Calculated properties

m-zirconium(IV) oxide, Al replacing Zr complexed with Y replacing Zr, charge -1, spin 1/2, about C1 symmetry, nucleus: Zr with 7 O at 2.03 to 2.33 Å, 3.72 Å from the atom with the most spin; r²SCAN on HSE06 geometries (remark: this charge is never the stable one; the isotropic part is numerically unsure by about 3 MHz; the isotropic part lacks core polarization; in a test radical the isotropic part was over 25% off the all-electron value); isotropic ⁹¹Zr hyperfine coupling a: 2.34 MHz
ordered Hf₀.₅Zr₀.₅O₂ (space group Pc, no. 7), Ta replacing Hf complexed with an O vacancy, polar orthorhombic phase, Hf and Zr in alternate (001) planes, charge -2, spin 1/2, on the O site with 1 Hf and 2 Zr at a mean 2.11 Å, about C1 symmetry, nucleus: Zr with 6 O at 2.16 to 2.46 Å and 1 Ta at 2.83 Å, 2.83 Å from the atom with the most spin; PBEsol on HSE06 geometries (remark: hardly checked against measurements for such a metal; the isotropic part is numerically unsure by about 3 MHz; the isotropic part lacks core polarization); isotropic ⁹¹Zr hyperfine coupling a: 20.0 MHz